Computed values

Sr2B2O5 (strontium pyroborate) [P21/c, no. 14], holes in the valence band | HSE06+SOC | thermopower at 900 K for a doping level of 1e+18 cm⁻³: 782 uV/K | thermopower at 900 K for a doping level of 1e+19 cm⁻³: 584 uV/K | thermopower at 900 K for a doping level of 1e+20 cm⁻³: 385 uV/K | thermopower at 900 K for a doping level of 1e+21 cm⁻³: 186 uV/K
Fe2Na3S4 [Pnma, no. 62] | r²SCAN | percentage lattice strain Δa/a at 1% volume dilatation: 0.34 | axial strain ε_b (%) at a volume strain of 1%: 0.25 | axial strain ε_c (%) at a volume strain of 1%: 0.41
Nb2Ba4O9 [P63/m, no. 176], holes in the valence band | r²SCAN+SOC (remark: The holes are so heavy that they may hop rather than move in bands, which the calculation assumes) | maximum PF/τ at 300 K: 10 ×10¹⁰ W/(m K² s) | maximum PF/τ at 600 K: 11 ×10¹⁰ W/(m K² s) | maximum PF/τ at 900 K: 11 ×10¹⁰ W/(m K² s)
AlSb (aluminum antimonide) [P42/mnm, no. 136] | HSE06+SOC | σ_aa/τ at zero doping and T = 600 K: 7.4e-05 ×10¹⁸ per Ω m s | σ_aa/τ at zero doping and T = 900 K: 0.0053 ×10¹⁸ per Ω m s | σ_c/τ (undoped, 600 K): 4.4e-05 ×10¹⁸ per Ω m s | σ_c/τ (undoped, 900 K): 0.0039 ×10¹⁸ per Ω m s